Calculated properties

Q: What does SevenNet-0 (machine-learned potential) give for Sn₃TiSe₈ (R3̄m)?
A: The bulk modulus is 25 GPa.

Q: What does MS2 give for Pb₂GeSe₃ (P3̄m1) (P-3m1 order with 17% unlike pairs) (remark: doubtful: it includes the strain energy of another functional's geometry)?
A: The energy of formation is -0.4 eV/atom.

Q: What does GGA-PBE give for CoRuSi₂ (P4/mmm) (at 9 GPa)?
A: The density of states within about 0.2 eV of the Fermi level is 0.437 states/eV per atom.

Q: What does r²SCAN+rVV10 give for InB₅N₅P (P3m1)?
A: The volume is 11 Å³/atom.

Task: estimate the RPBE result for CSi₁₁ (Cm).
Answer: density of states within about 0.4 eV of the Fermi level 0.077 states/eV per atom

Task: estimate the HSE06@PBE result for a sheet of PbO.
Answer: ionization energy 5.7 eV

Q: What does GGA-PBE give for gallium(III) antimonide-I (-0.75% uniaxial strain along [110])?
A: The volume is 30 Å³/atom.

Q: What does GGA-PBE give for NbTiSi2 (Cmmm)?
A: The volume is 15 Å³/atom.

Q: What does r²SCAN give for MoVTaO₈ (Cm) (at 7.5 GPa)?
A: The lattice constant a is 19.74 Å, the lattice constant b is 3.699 Å, the lattice constant c is 3.853 Å, the density is 5.383 g/cm³, the mean distance to the nearest neighbour is 1.783 Å and the shortest distance from O to its first shell of neighbours is 1.610 Å.

Task: estimate the GGA-PBE result for PbLaFe2O6 (R32).
Answer: theoretical band gap 0.0 eV

Q: What does GGA-PBEsol give for defect chalcopyrite zinc gallium sulfide?
A: The mean electron mass is 0.22 m_e.

Q: What does GFN1-xTB (tight binding) give for MoTiS₃Se (P3m1) (remark: doubtful: it relaxed to a cell whose proportions differ from the given one's by over 8%)?
A: The volume is 18 Å³/atom.